DFT results

Compound & Case & Functional & Remark & Result \\
\hline
GeSe2 in non-crystalline form & reaction Ge-Se + HBr → Ge-Br + H-Se of one molecule with one Ge-Se bond, with the unreacted molecule near a typical 2.36 Å bond between the Ge to be attacked (4 Se neighbors) and the leaving Se (2 Ge neighbors, bond angle 102°) & r2SCAN+rVV10 & a learned potential made the glass & r(Ge_attacked–Se_leaving) 2.36 Å; Ge–Br distance (attacked atom to the molecule's Br) 3.60 Å; separation between the incoming molecule's Br and the transferred H 1.51 Å; distance between the leaving-group selenium and the transferring hydrogen 3.78 Å \\
amorphous GeSe & reaction Ge-Se + H2O → Ge-OH + H-Se of one molecule with one Ge-Se bond, at one 2.37 Å bond picked as typical, with the attacked Ge bonded to 2 Se and 2 Ge, and the leaving Se to 2 Ge at an angle of 107° to the bond, with the molecule beside it, before it reacts & r2SCAN+rVV10 & a learned potential made the glass; other bonds change too & r(Ge_attacked–Se_leaving) 2.37 Å; Ge–O distance (attacked atom to the molecule's O) 4.75 Å; separation between the incoming molecule's O and the transferred H 0.99 Å; distance between the leaving-group selenium and the transferring hydrogen 3.02 Å \\